DFT results

HSE06 on r²SCAN geometries predicts that a Ga atom (bonded to 4 O; to 5 O without the defect; 2.79 Å from the defect) at an O vacancy with one H 2.9 Å away (charge -1; as H on metal; the missing O was bonded to 4 Ga; the metals nearest to the vacant site are Ga at 1.4 Å, Ga at 1.5 Å, Ga at 2.4 Å, Ga at 3.5 Å and Ga at 3.8 Å) in a-InGaO (In:Ga = 1:5) (remark: such values missed their lab check; a learned potential made the glass; metals trap two of the electrons, and in HSE06 such forms are almost never as stable as charge +1) has a ⁷¹Ga quadrupole coupling C_Q (eQV_zz/h) of 15.9 MHz.
r²SCAN predicts that a Ga atom (bonded to 4 O; 3.18 Å from the defect) at interstitial H (charge -1; as a hydroxyl; nearest metals Zn at 2.4 Å, In at 2.7 Å, In at 3.1 Å, Ga at 3.1 Å and Ga at 3.2 Å) in amorphous In-Ga-Zn oxide (In:Ga:Zn = 4:1:1) (remark: such values missed their lab check; a learned potential made the glass; it may ionize in a larger cell; metals trap two of the electrons, and in HSE06 such forms are almost never as stable as charge +1; includes a lasting rearrangement of the glass) has a ⁷¹Ga quadrupole coupling C_Q (eQV_zz/h) of 17.2 MHz and an EFG asymmetry parameter η of 0.84.
HSE06 on r²SCAN geometries gives a Ga atom (bonded to 4 O; to 5 O without the defect; 2.46 Å from the defect) at an O vacancy holding one H (charge +1; as H on metal; the missing O was bonded to 1 In and 2 Ga; nearest metals Ga at 1.9 Å, Ga at 2.5 Å, In at 2.6 Å, In at 2.9 Å and Ga at 3.6 Å) in a-InGaO (In:Ga = 2:1) (remark: such values missed their lab check; a learned potential made the glass) a ⁷¹Ga quadrupole coupling C_Q (eQV_zz/h) of 14.1 MHz.
LAK on r²SCAN geometries predicts that a Ga atom (bonded to 4 O; 3.42 Å from the defect) at an O vacancy holding two H (charge 0; as two H on metals; the missing O was bonded to 2 In and 1 Ga; nearest metals Ga at 1.9 Å, Ga at 2.7 Å, In at 2.9 Å, Ga at 3.2 Å and In at 3.3 Å) in a-InGaO (In:Ga = 1:2) (remark: such values missed their lab check; a learned potential made the glass) has a ⁷¹Ga quadrupole coupling C_Q (eQV_zz/h) of -12.2 MHz.